Computed values

Gd₃La₅O₁₂ [P1, no. 1] was studied in r2SCAN, where its La 5d orbital occupancy per atom equals 1.2, its DOS-weighted average of E − E_VBM over occupied La 5d states equals -1.78 eV, its La 4f orbital occupancy per atom equals 0.2, its DOS-weighted average of E − E_VBM over occupied La 4f states equals -0.87 eV, its Gd 5d orbital occupancy per atom equals 1.2 and its DOS-weighted average of E − E_VBM over occupied Gd 5d states equals -1.74 eV.

IrNa₂Rb₂O₄ [P2₁/c, no. 14] was studied in r2SCAN, where its Rb 4p orbital occupancy per atom equals 5.9, its DOS-weighted average of E − E_VBM over occupied Rb 4p states equals -11.19 eV, its Ir 5d orbital occupancy per atom equals 6.6, its DOS-weighted average of E − E_VBM over occupied Ir 5d states equals -3.71 eV, its O 2p orbital occupancy per atom equals 5.1 and its DOS-weighted average of E − E_VBM over occupied O 2p states equals -2.89 eV.

Within r2SCAN, Pd₄La₃Ge₂Si₂ [Immm, no. 71] is found to have a La 5d orbital occupancy per atom of 2.0, a band center ε_5d − EF of occupied La states of -2.36 eV, a La 4f orbital occupancy per atom of 0.2, a band center ε_4f − EF of occupied La states of -1.84 eV, a Pd 4d orbital occupancy per atom of 9.2 and a band center ε_4d − EF of occupied Pd states of -3.49 eV.

Sn₃AlY₄ [Pmm2, no. 25] was studied in r2SCAN, where its Sn 5p orbital occupancy per atom equals 3.0 and its band center ε_5p − EF of occupied Sn states equals -2.52 eV.

Within r2SCAN+rVV10, InBiFr₂I₆ [Fm-3m, no. 225] is found to have a Bi 6s orbital occupancy per atom of 2.0, a DOS-weighted average of E − E_VBM over occupied Bi 6s states of -11.88 eV, a Bi 6p orbital occupancy per atom of 2.4, an In 5s orbital occupancy per atom of 1.7, a DOS-weighted average of E − E_VBM over occupied In 5s states of -4.25 eV and an In 5p orbital occupancy per atom of 1.3.

Ni₃Mg₂O₈ [C2/m, no. 12] was studied in r2SCAN+U, where its Ni 3d orbital occupancy per atom equals 7.9, its DOS-weighted average of E − E_VBM over occupied Ni 3d states equals -3.85 eV, its O 2p orbital occupancy per atom equals 5.0 and its DOS-weighted average of E − E_VBM over occupied O 2p states equals -2.92 eV.

Zn₁₅Pd₂Y₂ [R-3m, no. 166] was studied in r2SCAN, where its Y 4d orbital occupancy per atom equals 2.8, its band center ε_4d − EF of occupied Y states equals -2.17 eV, its Pd 4d orbital occupancy per atom equals 9.5, its band center ε_4d − EF of occupied Pd states equals -3.13 eV, its Zn 3d orbital occupancy per atom equals 10 and its band center ε_3d − EF of occupied Zn states equals -7.69 eV.

Within r2SCAN, Ag2InAl [C2/m] is found to have an Ag 4d orbital occupancy per atom of 9.8, a band center ε_4d − EF of occupied Ag states of -5.38 eV, an In 5s orbital occupancy per atom of 1.2, a band center ε_5s − EF of occupied In states of -5.69 eV, an In 5p orbital occupancy per atom of 2.3 and a band center ε_5p − EF of occupied In states of -3.72 eV.

W₅V₂Ti [I4/mmm, no. 139] was studied in r2SCAN, where its Ti 3d orbital occupancy per atom equals 2.9, its band center ε_3d − EF of occupied Ti states equals -1.58 eV, its V 3d orbital occupancy per atom equals 3.9, its band center ε_3d − EF of occupied V states equals -1.54 eV, its W 5d orbital occupancy per atom equals 5.0 and its band center ε_5d − EF of occupied W states equals -2.27 eV.

BaCaSn6 [P-6m2] was studied in r2SCAN, where its Ba 5p orbital occupancy per atom equals 5.9, its band center ε_5p − EF of occupied Ba states equals -13.93 eV, its Sn 5s orbital occupancy per atom equals 1.7, its band center ε_5s − EF of occupied Sn states equals -6.86 eV, its Sn 5p orbital occupancy per atom equals 2.7 and its band center ε_5p − EF of occupied Sn states equals -2.83 eV.

ZrZnSb2 [Amm2] was studied in r2SCAN, where its Zr 4d orbital occupancy per atom equals 3.3, its band center ε_4d − EF of occupied Zr states equals -2.05 eV, its Zn 3d orbital occupancy per atom equals 9.9, its band center ε_3d − EF of occupied Zn states equals -7.36 eV, its Sb 5s orbital occupancy per atom equals 1.7 and its band center ε_5s − EF of occupied Sb states equals -9.28 eV.

Within r2SCAN, K₂U₃O₁₄Te₂ [P-1, no. 2] is found to have a Te 5s orbital occupancy per atom of 1.3, a DOS-weighted average of E − E_VBM over occupied Te 5s states of -8.05 eV, a Te 5p orbital occupancy per atom of 1.9, a DOS-weighted average of E − E_VBM over occupied Te 5p states of -4.14 eV, an O 2p orbital occupancy per atom of 4.6 and a DOS-weighted average of E − E_VBM over occupied O 2p states of -2.39 eV.

Within r2SCAN, AuPtSb [C2/m, no. 12] is found to have a Sb 5p orbital occupancy per atom of 3.2 and a band center ε_5p − EF of occupied Sb states of -4.09 eV.

AuTeI [P21/c] was studied in r2SCAN+rVV10, where its Au 5d orbital occupancy per atom equals 9.5, its DOS-weighted average of E − E_VBM over occupied Au 5d states equals -4.17 eV, its Te 5s orbital occupancy per atom equals 1.9, its DOS-weighted average of E − E_VBM over occupied Te 5s states equals -11.15 eV, its Te 5p orbital occupancy per atom equals 4.1 and its DOS-weighted average of E − E_VBM over occupied Te 5p states equals -2.86 eV.

Within r2SCAN, Cu₃RhLa₂Ge₄ [P-4m2, no. 115] is found to have a Cu 3d orbital occupancy per atom of 9.7, a band center ε_3d − EF of occupied Cu states of -3.52 eV, a Ge 4s orbital occupancy per atom of 1.4, a band center ε_4s − EF of occupied Ge states of -8.74 eV, a Ge 4p orbital occupancy per atom of 3.0 and a band center ε_4p − EF of occupied Ge states of -3.12 eV.

AlIn₃Y₄ [P4/mmm, no. 123] was studied in r2SCAN, where its Al 3p orbital occupancy per atom equals 2.2 and its band center ε_3p − EF of occupied Al states equals -2.30 eV.

Sc6SnSi2Se3 [C2/m] was studied in r2SCAN, where its Si 3p orbital occupancy per atom equals 3.4, its band center ε_3p − EF of occupied Si states equals -1.76 eV, its Se 4p orbital occupancy per atom equals 4.8 and its band center ε_4p − EF of occupied Se states equals -4.30 eV.

Within r2SCAN+rVV10, Ba6Bi2SbI3 [C2/m] is found to have a Ba 5p orbital occupancy per atom of 6.0, a DOS-weighted average of E − E_VBM over occupied Ba 5p states of -13.39 eV, a Bi 6s orbital occupancy per atom of 1.8, a DOS-weighted average of E − E_VBM over occupied Bi 6s states of -8.94 eV, a Bi 6p orbital occupancy per atom of 5.0 and a DOS-weighted average of E − E_VBM over occupied Bi 6p states of -0.41 eV.

Within r2SCAN+rVV10, CdRb₂SiS₄ [Fddd, no. 70] is found to have a Rb 4p orbital occupancy per atom of 6.0, a DOS-weighted average of E − E_VBM over occupied Rb 4p states of -10.72 eV, a Cd 4d orbital occupancy per atom of 10, a DOS-weighted average of E − E_VBM over occupied Cd 4d states of -7.86 eV, a Si 3p orbital occupancy per atom of 2.2 and a S 3p orbital occupancy per atom of 4.9.

Within r2SCAN+rVV10, ULa₂Cs₂S₆ [C2/m, no. 12] is found to have a Cs 5p orbital occupancy per atom of 6.0, a DOS-weighted average of E − E_VBM over occupied Cs 5p states of -8.87 eV, a La 5d orbital occupancy per atom of 1.7, a La 4f orbital occupancy per atom of 0.2, a DOS-weighted average of E − E_VBM over occupied La 4f states of -2.03 eV and a U 6d orbital occupancy per atom of 2.3.

Within r2SCAN+rVV10, C₁₁H₈Cl₄N₃ORe [P-1, no. 2] is found to have a N 2p orbital occupancy per atom of 3.3, a DOS-weighted average of E − E_VBM over occupied N 2p states of -5.70 eV, a H 1s orbital occupancy per atom of 0.7, a DOS-weighted average of E − E_VBM over occupied H 1s states of -6.28 eV, a Cl 3p orbital occupancy per atom of 5.3 and a DOS-weighted average of E − E_VBM over occupied Cl 3p states of -2.88 eV.

BiPtY₄ [P2₁/m, no. 11] was studied in r2SCAN, where its Y 4d orbital occupancy per atom equals 2.0, its band center ε_4d − EF of occupied Y states equals -1.76 eV, its Pt 5d orbital occupancy per atom equals 8.9, its band center ε_5d − EF of occupied Pt states equals -3.79 eV, its Bi 6s orbital occupancy per atom equals 1.6 and its band center ε_6s − EF of occupied Bi states equals -11.29 eV.

Sn₄RhRu [I4/mcm, no. 140] was studied in r2SCAN, where its Ru 4d orbital occupancy per atom equals 7.6, its band center ε_4d − EF of occupied Ru states equals -2.27 eV, its Rh 4d orbital occupancy per atom equals 8.5, its band center ε_4d − EF of occupied Rh states equals -2.47 eV, its Sn 5s orbital occupancy per atom equals 1.4 and its band center ε_5s − EF of occupied Sn states equals -7.49 eV.

PbTlLiCl₄ [P2₁/m, no. 11] was studied in r2SCAN+rVV10, where its Tl 6s orbital occupancy per atom equals 2.0, its DOS-weighted average of E − E_VBM over occupied Tl 6s states equals -2.80 eV, its Tl 6p orbital occupancy per atom equals 0.7, its Pb 6s orbital occupancy per atom equals 2.0, its DOS-weighted average of E − E_VBM over occupied Pb 6s states equals -5.84 eV and its Pb 6p orbital occupancy per atom equals 1.2.

La2CuSb4 [P-4m2] was studied in r2SCAN+rVV10, where its La 5d orbital occupancy per atom equals 2.2, its band center ε_5d − EF of occupied La states equals -2.38 eV, its La 4f orbital occupancy per atom equals 0.2, its band center ε_4f − EF of occupied La states equals -1.39 eV, its Cu 3d orbital occupancy per atom equals 9.7 and its band center ε_3d − EF of occupied Cu states equals -3.32 eV.

Within r2SCAN+rVV10, IrPtTe₆ [R-3, no. 148] is found to have a Te 5p orbital occupancy per atom of 4.0 and a band center ε_5p − EF of occupied Te states of -3.64 eV.

C2H9AgN2O2 [P21/c] was studied in r2SCAN+rVV10, where its Ag 4d orbital occupancy per atom equals 9.8, its DOS-weighted average of E − E_VBM over occupied Ag 4d states equals -2.90 eV, its C 2p orbital occupancy per atom equals 2.5, its DOS-weighted average of E − E_VBM over occupied C 2p states equals -5.80 eV, its O 2p orbital occupancy per atom equals 4.7 and its DOS-weighted average of E − E_VBM over occupied O 2p states equals -3.65 eV.

Within r2SCAN+rVV10, antifluorite Li₂Po is found to have a Po 6p orbital occupancy per atom of 5.3 and a DOS-weighted average of E − E_VBM over occupied Po 6p states of -1.45 eV.

ZrNbCu2Ge4 [P4mm] was studied in r2SCAN, where its Zr 4d orbital occupancy per atom equals 3.3, its band center ε_4d − EF of occupied Zr states equals -2.46 eV, its Nb 4d orbital occupancy per atom equals 4.5, its band center ε_4d − EF of occupied Nb states equals -2.68 eV, its Cu 3d orbital occupancy per atom equals 9.7 and its band center ε_3d − EF of occupied Cu states equals -3.57 eV.

Mg₄ScLa [Cm, no. 8] was studied in r2SCAN, where its La 5d orbital occupancy per atom equals 3.2, its band center ε_5d − EF of occupied La states equals -1.19 eV, its La 4f orbital occupancy per atom equals 0.1, its band center ε_4f − EF of occupied La states equals -0.69 eV, its Sc 3d orbital occupancy per atom equals 1.9 and its band center ε_3d − EF of occupied Sc states equals -0.86 eV.

UNaRbBr₆ [P-31c, no. 163] was studied in r2SCAN+U, where its Rb 4p orbital occupancy per atom equals 6.0, its DOS-weighted average of E − E_VBM over occupied Rb 4p states equals -9.69 eV, its U 6d orbital occupancy per atom equals 2.2, its U 5f orbital occupancy per atom equals 2.8, its DOS-weighted average of E − E_VBM over occupied U 5f states equals -0.64 eV and its Br 4p orbital occupancy per atom equals 5.4.

Within r2SCAN+rVV10, PdSBr₂ [P-1, no. 2] is found to have a Pd 4d orbital occupancy per atom of 8.9, a DOS-weighted average of E − E_VBM over occupied Pd 4d states of -2.30 eV, a S 3p orbital occupancy per atom of 4.1, a DOS-weighted average of E − E_VBM over occupied S 3p states of -4.00 eV, a Br 4p orbital occupancy per atom of 5.2 and a DOS-weighted average of E − E_VBM over occupied Br 4p states of -2.59 eV.